Within r2SCAN on HSE06 geometries, a Si vacancy adjacent to a Cl-for-C substitution in 4H-SiC in P63mc, No. 186 (4H polytype, charge 0, spin 1/2, on the hexagonal site of C and the quasi-cubic site of Si, about C1 symmetry, nucleus: C with 3 Si at 1.83 to 1.84 Å, with the most spin) (remark: in a test radical the isotropic part was over 25% off the all-electron value) is found to have an isotropic HFCC for ¹³C of 135 MHz and an axial component b of the carbon-13 hyperfine tensor (A∥ = a + 2b) of 55.2 MHz.